DFT results

| compound | space group | case | theory | remark | result |
|---|---|---|---|---|---|
| Cs₂MnF₅ | P4/mmm | - | PBEsol | not the ground state | calculated energy gap between occupied and unoccupied states 0.315 eV |
| perovskite LaYO₃ | - | Pb-on-Y substitution (Pb_{Y}), substitution level 1/8 | PBE0 | - | calculated largest eigenvalue gap in the neighborhood of the Fermi level 2.479 eV; calculated energy gap between occupied and unoccupied states 1.366 eV; total spin magnetic moment of the cell 1 μ_B; largest on-site spin moment 0.294 μ_B |
| chalcopyrite MgSiAs2 | I-42d | Sb substituting for Si, 1 in 16 | LDA | doubtful: it includes the strain energy of another functional's geometry | energy of substitution 1.58 eV |
| MnFe₂Si | Fm3̄m | - | MS-B86bl | - | electronic DOS in a window of about ±0.4 eV centered on the Fermi energy 0.720 states/eV per atom; spin polarization near E_F 97.65 %; largest on-site spin moment 2.591 μ_B |
| YPt₂B₂C | I4/mmm | N-on-C substitution (N_{C}), 20% N doping | r2SCAN | - | electronic DOS in a window of about ±0.4 eV centered on the Fermi energy 0.282 states/eV per atom |
| SrAgVTe₃ | P2₁/m | neutral vanadium-on-Te antisite (next to 1 Ag and 2 V), 24-atom simulation cell | PBEsol | - | electronic DOS in a window of about ±0.4 eV centered on the Fermi energy 0.496 states/eV per atom; spin polarization near E_F 95.27 %; total spin magnetic moment of the cell 13 μ_B; largest on-site spin moment 2.765 μ_B |
| CaCu4Zn4 | I4/m | (101) surface, 11.4 Å film | PET-MAD-S 1.6 (machine-learned potential) | - | surface energy γ 1.28 J/m2 |
| CdHgZn₂Te₄ | I4̄ | - | HSE06 | - | V/N 32.0 Å3/atom |
| SrSe₂ | C2/c | - | DD-RSH-CAM | - | calculated largest eigenvalue gap in the neighborhood of the Fermi level 1.599 eV; calculated energy gap between occupied and unoccupied states 1.599 eV |
| Na₃BrI₂ | I4/mmm | - | HSE06 | - | calculated E_g 4.70 eV |
| In2AsSb | P1 | Se substituting for Sb (site 1 of 2), 1 in 8 | LDA | doubtful: it includes the strain energy of another functional's geometry | energy of substitution -0.40 eV |
| Ga₃Al₃N₅Sb | P3m1 | - | N12-SX | - | electronic DOS in a window of about ±0.4 eV centered on the Fermi energy 0.066 states/eV per atom |
| PbSnSTe(010) | P2₁/m | d_slab = 8.6 Å | LDA | - | electron affinity χ 3.89 eV |
| LaRuNiGa2 | P4/nmm | (100) surface, 8.7 Å film | r2SCAN+rVV10 | - | surface energy γ 1.60 J/m2 |
| Fe₂SN₃ | Pm | - | r2SCAN | doubtful: the cell isn't fully relaxed | formation energy 0.19 eV/atom |
| KNa₂P | - | (110)-cut slab, slab thickness of about 8 Å, indexed in the ordered cell, Na atoms nearest the surface replaced with Ag | HSE06 | - | E_vac − E_F 3.29 eV |